Simulation summary

| Formula | System | Theory | Remark | Result |
|---|---|---|---|---|
| excess hydrogen atom in a-Ti35Al15N50 | in one cell, at the highest saddle of the easiest endless path, with nearby atoms Ti 1.73, Ti 1.84, N 2.23 Å away, without zero-point energy | RPBE on rescaled r2SCAN geometries | not checked against measurements; for H in metallic glasses such barriers are mostly above the measured ones; a learned potential made the glass | permeation activation energy EP per atom with respect to H2 gas 1.24 eV; diffusion activation energy ED 1.74 eV |
| O_i in a-InGaZnO4 | at a site where it rests at charge 0 as a peroxide ion, with O bonded to Zn at 2.05 Å, Ga at 2.07 Å, and O bonded to Ga at 1.95 Å, Zn at 2.10 Å, In at 2.28 Å | DFT-HSE06 | a learned potential made the glass; not checked against measurements, and a related check on crystals missed; the RPA puts such levels lower in energy; one site in one model | (2-/0) charge transition level below the CBM 1.14 eV |